Calculated properties

[vdW-DF2] Ca2HfRuO6 (C2/m): formation energy from the elements = -2.96 eV per atom
[PET-MAD-S 1.6 (machine-learned potential)] PbRe2O6 (R-3m), +1.2% uniaxial strain along [0001]: average volume per atom = 13.0 Å^3/atom
[mBJ] Ge2CO2 (I-4m2), -3% biaxial strain in the (001) plane: calculated band-gap energy = 3.27 eV
[rev-vdW-DF2] MgSn3O4 (P4mm): calculated band-gap energy = 1.22 eV
[DFT (PBEsol)] ordered Mg0.5Zn0.5O (R-3m) (remark: without LO-TO splitting): highest optical phonon frequency at Γ = 535 cm^-1
[GFN1-xTB (tight binding)] Ge2C3 (R-3m): average volume per atom = 11.5 Å^3/atom
[GW (G0W0@PBE)] α-CsSnI3, +1.6% uniaxial strain along [001]: calculated band-gap energy = 0.78 eV
[DFT (PBEsol)] Ti2TaNbO8 (Pnc2): average volume per atom = 10.9 Å^3/atom
[r2SCAN meta-GGA] ordered Hf0.5Zr0.5O2 (P-4m2), +1.2% biaxial strain in the (001) plane: average volume per atom = 11.3 Å^3/atom
[PET-MAD-S 1.6 (machine-learned potential)] Cu3Ni3In2Sb2 (Pmm2), -3.6% biaxial strain in the (001) plane, other dimensions held: total energy per atom referenced to zero strain = 35.27 meV per atom, mean in-plane stress (negative in compression) = -10.68 GPa
[PET-MAD-S 1.6 (machine-learned potential)] AgAlTe2 (R-3m): G_VRH = 24.15 GPa, Hill-averaged Young's modulus = 63.63 GPa, elastic modulus C11 = 101.0 GPa, elastic modulus C12 = 38.16 GPa, elastic modulus C13 = 40.11 GPa, elastic modulus C33 = 84.99 GPa
[GFN1-xTB (tight binding)] PbSi3CGe3 (R3m), on the lattice of SnSi3CGe3: DOS near EF (about ±0.2 eV) = 0.214 states/eV per atom
[DFT (PBE)] Ga2AlAs3 (I-4m2), +2% uniaxial strain along [110]: average transverse strain = -0.590 %
[SevenNet-0 (machine-learned potential)] InSi2TaO8 (I-4m2): lowest Γ-point phonon frequency excluding acoustic modes (imaginary reported as negative) = 123.3 cm^-1
[r2SCAN meta-GGA] Ag2PbGeO4 (Ama2): average volume per atom = 15.1 Å^3/atom
[r2SCAN meta-GGA] hcp Ru (P63/mmc), -0.75% biaxial strain in the (10-10) plane: DOS near EF (about ±0.2 eV) = 0.770 states/eV per atom, average Fermi velocity = 6.775 10⁵ m/s, total energy per atom referenced to zero strain = 3.697 meV per atom, mean in-plane stress (negative in compression) = -5.629 GPa
[DFT (PBE)] Cu3Au-type HfRh3: formation energy from the elements = -0.73 eV per atom
[PET-OMat-S (machine-learned potential)] Zn2SeTe (P3m1): elastic modulus C44 = 18.91 GPa
[DFT (PBE)] MnCoF4 (Cmm2), -0.8% uniaxial strain along [010]: largest single-site spin moment (m_max) = 4.542 μB, total energy per atom referenced to zero strain = 0.497 meV per atom, uniaxial stress (+ tensile, − compressive) = -1.075 GPa
[DFT (PBEsol)] RuRhAl2 (P4/mmm): Debye temperature from elastic constants = 539.6 K
[DFT (PBE)] FePtPd2 (Fm-3m), at 2 GPa: net magnetization = 0.98 Bohr magnetons per atom
[DFT (PBEsol)] LaBN2 (P-1), +3% biaxial strain in the (010) plane: calculated minimum direct band gap = 2.214 eV
[DFT (PBEsol)] GeSi2O6 (C2), +1% biaxial strain in the (001) plane (remark: doubtful): d_max from O to its first coordination shell = 1.760 Å
[DFT (PBEsol)] Pd2NiSn (Pmmn): DOS near EF (about ±0.2 eV) = 0.498 states/eV per atom